crystal, symmetry, system, functional, remark, result
Sc3InN (111) grown on NiS (11-20), -, -, r²SCAN+rVV10, -, W_sep 3.48 J/m^2; shortest interatomic distance across the interface 2.45 angstrom; junction contact potential -1.64 eV
"R-3m Bi2Se3(0001) on Fm-3m LiI(100), fit 2", -, -, r²SCAN+rVV10, -, W_sep 0.197 J/m^2; shortest interatomic distance across the interface 3.63 angstrom; interface dipole barrier 0.129 eV
monoclinic Fe8Co2Ga, C2/m, (101) face, r2SCAN, -, surface formation energy 2.42 J/m^2
tetragonal ZrCuSiAs, P4/nmm, (110) face, r2SCAN, -, surface formation energy 1.54 J/m^2
Fm-3m TiC(100) on Fm-3m CaS(100), -, -, r²SCAN+rVV10 with HSE06 band edges, this method failed a lab check: a barrier's change between two metals on one substrate, n-type Schottky barrier 1.95 eV; p-type Schottky barrier 1.44 eV
"Fm-3m Cu(110) on Fm-3m BaTe(100), fit 2", -, -, r²SCAN+rVV10 with HSE06 band edges, this method failed a lab check: a barrier's change between two metals on one substrate, n-type Schottky barrier 0.224 eV; p-type Schottky barrier 1.82 eV
film of Sn (100) on Ca4Sb2O (001), -, -, r²SCAN+rVV10 with HSE06 band edges, this method failed a lab check: a barrier's change between two metals on one substrate, n-type Schottky barrier 0.786 eV; p-type Schottky barrier 0.579 eV
"P63/mmc Er(10-10) on P63mc AlN(11-20), fit 4", -, -, r²SCAN+rVV10 with HSE06 band edges, this method failed a lab check: a barrier's change between two metals on one substrate; 4f levels left out, n-type Schottky barrier 2.31 eV; p-type Schottky barrier 3.34 eV